Calculated properties

Task: estimate the DFT (LDA) result for PdPtS2 [R3m].
Answer: D(E) averaged from about 0.2 eV below to about 0.2 eV above E_F 0.523 states/eV per atom and average band velocity magnitude at E_F 6.117 10⁵ m/s

Task: estimate the DFT-r2SCAN result for FeMnNi6 [P4/mmm].
Answer: D(E) averaged from about 0.2 eV below to about 0.2 eV above E_F 0.474 states/eV per atom, spin polarization around the Fermi energy -35.87 % and largest local magnetic moment (spin contribution) 3.599 Bohr magnetons

Q: What does DFT (LDA) give for L12 GaPt3 (fixed Pt3Al cell)?
A: The D(E) averaged from about 0.2 eV below to about 0.2 eV above E_F is 0.602 states/eV per atom and the average band velocity magnitude at E_F is 3.608 10⁵ m/s.

Task: estimate the DFT-PBEsol result for Al3CoIrPt [P4mm] (under uniaxial strain of +1.6% in the [100] direction).
Answer: D(E) averaged from about 0.2 eV below to about 0.2 eV above E_F 0.425 states/eV per atom, strain energy per atom 1.602 meV atom⁻¹ and σ (uniaxial, tension positive) 2.327 GPa

Q: What does DFT-PBEsol give for Co9Mo [P-6m2] (under biaxial strain of -1.6% in the (0001) plane)?
A: The D(E) averaged from about 0.2 eV below to about 0.2 eV above E_F is 0.932 states/eV per atom, the spin polarization around the Fermi energy is -42.00 %, the largest local magnetic moment (spin contribution) is 1.626 Bohr magnetons, the strain energy per atom is 8.432 meV atom⁻¹ and the average in-plane normal stress (+ tensile, − compressive) is -8.135 GPa.

Q: What does DFT-PBEsol give for Fe5Rh4Co [P4/m]?
A: The D(E) averaged from about 0.2 eV below to about 0.2 eV above E_F is 0.941 states/eV per atom, the spin polarization around the Fermi energy is -74.81 % and the largest local magnetic moment (spin contribution) is 3.185 Bohr magnetons.

Task: estimate the DFT (LDA) result for SbZn2 [P4/nmm].
Answer: D(E) averaged from about 0.2 eV below to about 0.2 eV above E_F 0.366 states/eV per atom

Q: What does DFT-r2SCAN give for CuLiO6Pt2 [R32]?
A: The D(E) averaged from about 0.2 eV below to about 0.2 eV above E_F is 0.347 states/eV per atom, the spin polarization around the Fermi energy is -78.40 % and the largest local magnetic moment (spin contribution) is 0.586 Bohr magnetons.

Q: What does DFT (LDA) give for Br2CuHg [P-4m2]?
A: The D(E) averaged from about 0.2 eV below to about 0.2 eV above E_F is 0.611 states/eV per atom and the average band velocity magnitude at E_F is 2.483 10⁵ m/s.

Q: What does DFT-PBEsol give for N2NbTi [P4/mmm] (+1% strain along [110], no Poisson relaxation)?
A: The D(E) averaged from about 0.2 eV below to about 0.2 eV above E_F is 0.455 states/eV per atom and the average band velocity magnitude at E_F is 8.046 10⁵ m/s.

Task: estimate the DFT-PBEsol result for C15 Fe2Hf (fixed LuFe2 cell).
Answer: D(E) averaged from about 0.2 eV below to about 0.2 eV above E_F 0.702 states/eV per atom, spin polarization around the Fermi energy -1.87 % and largest local magnetic moment (spin contribution) 1.885 Bohr magnetons

Q: What does DFT-PBE give for CoAuIn4 [R-3m] (-2.4% biaxial strain in the (10-10) plane)?
A: The D(E) averaged from about 0.2 eV below to about 0.2 eV above E_F is 0.583 states/eV per atom, the strain energy per atom is 8.797 meV atom⁻¹ and the average in-plane normal stress (+ tensile, − compressive) is -2.628 GPa.